formula; case; theory; remark; E(+2/+1) − E_V in terms of the 4H-SiC valence band edge [eV]
a Si vacancy with added H near the interface of SiO2 on the polar faces of 4H-SiC; 0.7 Å into the 4H-SiC from interface 1, the Si face, (0001), of 4H-SiC against SiO2; DFT-HSE06; "one site in one model; a metastable level; the passivant doesn't stay bonded at the defect; the defect moves or rebonds away from this site; includes a wider rearrangement of the stack; its depth differs with its charge; a broken-symmetry spin state; this method missed its lab check"; 1.24